DFT results

According to PBEsol, an In-on-Nb substitution in a sheet of NbOBr<sub>2</sub> (substitution level 1/8) has a VBM depth below vacuum of 5.5 eV.
According to HSE06+D3(BJ), a two-dimensional structure of Ga<sub>4</sub>Se<sub>3</sub>S (No. 12) (thickness of 2 layers) has a VBM depth below vacuum of 6.1 eV.
At the LAK level, a two-dimensional structure of Sc<sub>2</sub>Sb<sub>2</sub>Se<sub>3</sub>Te<sub>3</sub> (remark: doubtful) shows a VBM depth below vacuum of 5.1 eV.
According to r2SCAN, the KAsSeO<sub>6</sub>(11-20) surface (No. 149) (film 4.8 angstroms in thickness) has a VBM depth below vacuum of 7.0 eV.